Calculated properties

compound & symmetry & functional & stiffness matrix element C33 [GPa] & stiffness matrix element C44 [GPa] & Poisson's ratio ν$_H$ in the Hill approximation & polycrystalline P-wave velocity [km/s] & polycrystalline shear wave velocity [km/s] & elastic Debye temperature θ$_D$ [K] \\
\hline
MgCdO$_2$ & P4/mmm & vdW-DF2 & 188.7 & 71.95 & 0.289 & 6.094 & 3.318 & 473.8 \\
Nb3Mo3PbGe & R3 & DFT-PBEsol & 322.4 & 112.4 & 0.295 & 5.702 & 3.076 & 400.3 \\